Compound, Symmetry, Case, Theory, Remark, Result
cubic YPo, Fm-3m, -, BEEF-vdW, -, density of states N(E) averaged over approximately EF ± 0.4 eV 0.728 states/eV per atom
tetragonal TiNb₂Ga₄, I4/mmm, -, r2SCAN+D3(BJ), -, density of states N(E) averaged over approximately EF ± 0.4 eV 0.369 states/eV per atom
SrLaIr2Ga2, P-3m1, "Cu substituting for Ir, 1 in 8", hybrid DFT (HSE06), -, density of states N(E) averaged over approximately EF ± 0.4 eV 0.489 states/eV per atom
tetragonal La₂Au₄Ga₃Sb, P-4m2, "Ga_Au⁰ (site 2 of 3), supercell of 30 atoms", DFT (r2SCAN), -, density of states N(E) averaged over approximately EF ± 0.4 eV 0.410 states/eV per atom
trigonal PdAu₃In₃Sn₃, P3m1, "V_In⁰ (next to 1 Au, 3 Pd and 6 Sn), supercell of 30 atoms", r2SCAN+SOC, doubtful, density of states N(E) averaged over approximately EF ± 0.4 eV 0.361 states/eV per atom
tetragonal TiNb₄, I4/m, -, hybrid DFT (HSE06), -, density of states N(E) averaged over approximately EF ± 0.4 eV 1.152 states/eV per atom
trigonal Au₇Cu₂, P-31m, "Pt_Au (next to 6 Au and 6 Cu), 1 out of 21", DFT (PBEsol), doubtful, density of states N(E) averaged over approximately EF ± 0.4 eV 0.258 states/eV per atom
hexagonal Co₃Si, P6₃/mmc, "Nb_Co, 1 out of 18", DFT (PBEsol), -, density of states N(E) averaged over approximately EF ± 0.4 eV 1.230 states/eV per atom
orthorhombic YCo₂AlC, Cmcm, "Hf_Y, 1 out of 6", DFT (r2SCAN), -, density of states N(E) averaged over approximately EF ± 0.4 eV 0.544 states/eV per atom
cubic TiC, -, -, DFT (PBEsol), -, density of states N(E) averaged over approximately EF ± 0.4 eV 0.163 states/eV per atom
monoclinic Cu₂BiO₄, C2/c, -, DFT (PBEsol), doubtful: it relaxed to a cell whose proportions differ from the given one's by over 8%, density of states N(E) averaged over approximately EF ± 0.4 eV 0.459 states/eV per atom; spin polarization near the Fermi level 7.40 %; maximum local spin moment 0.089 μ_B
tetragonal NbZn₂Ga, P4/mmm, -, hybrid DFT (HSE06), -, density of states N(E) averaged over approximately EF ± 0.4 eV 0.180 states/eV per atom
Hf3Zr2C2N3, I4mm, "neutral C vacancy (next to 5 Hf and 1 Zr), 50-atom cell", hybrid DFT (HSE06), -, density of states N(E) averaged over approximately EF ± 0.4 eV 0.218 states/eV per atom
Hf4CN3, C2/m, "neutral N vacancy (site 4 of 4), 48-atom cell", vdW-DF3-opt2, -, density of states N(E) averaged over approximately EF ± 0.4 eV 0.264 states/eV per atom
orthorhombic ordered Ge₂.₅Si₄.₅C, Pmm2, "Cuᵢ⁰, supercell of 32 atoms", DFT (PBEsol), -, density of states N(E) averaged over approximately EF ± 0.4 eV 0.128 states/eV per atom
tetragonal SrPt₂GaAl, I-4m2, "Ni_Pt, 1 out of 10", DFT (PBEsol), -, density of states N(E) averaged over approximately EF ± 0.4 eV 0.478 states/eV per atom
hexagonal InSn, P-6m2, "Cd_In, 1 out of 18", r2SCAN+SOC, doubtful, density of states N(E) averaged over approximately EF ± 0.4 eV 0.463 states/eV per atom
monoclinic La₂Pt₂Ge₃, P2₁/m, -, rev-vdW-DF2, -, density of states N(E) averaged over approximately EF ± 0.4 eV 0.407 states/eV per atom
cubic Ca₃FeO, Pm-3m, -, DFT (r2SCAN), -, density of states N(E) averaged over approximately EF ± 0.4 eV 1.237 states/eV per atom; spin polarization near the Fermi level -60.29 %; maximum local spin moment 3.040 μ_B
monoclinic Ga₂Al₂N₃As, Cm, "V_Ga⁰ (site 4 of 4), supercell of 32 atoms", DFT (PBEsol), doubtful: it relaxed to a cell whose proportions differ from the given one's by over 8%, density of states N(E) averaged over approximately EF ± 0.4 eV 0.105 states/eV per atom
monoclinic Li₄Ba₃Bi₄, C2/m, "Liᵢ⁰, supercell of 33 atoms", HISS, -, density of states N(E) averaged over approximately EF ± 0.4 eV 0.065 states/eV per atom
tetragonal Pd₁₂Ag₃Ga, P4/mmm, "Pt_Ag (site 1 of 2), 1 out of 6", optPBE-vdW, -, density of states N(E) averaged over approximately EF ± 0.4 eV 1.086 states/eV per atom
Ni6SiSb, P4/mmm, "Cu substituting for Si, 1 in 4", DFT (PBEsol), -, density of states N(E) averaged over approximately EF ± 0.4 eV 0.772 states/eV per atom
orthorhombic BaPd₂InAl, Cmme, "La_Ba, 1 out of 6", N12, -, density of states N(E) averaged over approximately EF ± 0.4 eV 0.566 states/eV per atom
TaNb2Ge2, P4/mbm, -, vdW-DF3-opt2, -, density of states N(E) averaged over approximately EF ± 0.4 eV 0.559 states/eV per atom
tetragonal ordered Mg₀.₅Zn₀.₅Rh₂Ga, P4/mmm, "Co_Zn, 1 out of 4", r2SCAN+rVV10, -, density of states N(E) averaged over approximately EF ± 0.4 eV 0.335 states/eV per atom; spin polarization near the Fermi level -13.82 %; net spin magnetic moment per cell 3.165 μ_B; maximum local spin moment 2.350 μ_B
trigonal La₉In₃C₂, P-3m1, "V_In⁰ (site 2 of 2), supercell of 28 atoms", r2SCAN+SOC, -, density of states N(E) averaged over approximately EF ± 0.4 eV 0.857 states/eV per atom
tetragonal MgLa₂YO, P4/mmm, "N_O, 1 out of 6", hybrid DFT (HSE06), -, density of states N(E) averaged over approximately EF ± 0.4 eV 0.693 states/eV per atom
hexagonal Ti₃Sn, -, "Pb_Sn, 1 out of 6", AM05, -, density of states N(E) averaged over approximately EF ± 0.4 eV 1.242 states/eV per atom
monoclinic MgTi₅N₆, C2/m, "Bi_Ti (site 1 of 3), 1 out of 15", r2SCAN+D3(BJ)-ATM+SOC, -, density of states N(E) averaged over approximately EF ± 0.4 eV 0.306 states/eV per atom
tetragonal Rb₂WClI₄Br, I4mm, -, optB88-vdW, -, density of states N(E) averaged over approximately EF ± 0.4 eV 0.814 states/eV per atom
orthorhombic La₅Ru₂Sn, Fmmm, "Zr_La (4-fold site), 1 out of 20", DFT (r2SCAN), -, density of states N(E) averaged over approximately EF ± 0.4 eV 0.868 states/eV per atom